Within r2SCAN+rVV10, a freestanding (112)-oriented tetragonal Hf0.5Zr0.5O2 (P42/nmc) thin film with a thickness of 8 cation layers (indexed using lattice parameters 3.6, 3.6 and 5.2 Å, alternating planes of hafnium and zirconium, uptake of 1 HCl per 37 Å² cell on each face) (remark: not checked against measurements; it may have no barrier to the lower form; sensitive to the arrangement of H; only metastable) is found to have a (d_7,8 − d_bulk)/d_bulk for cation planes numbered from the face with higher E_vac of -7.0 %.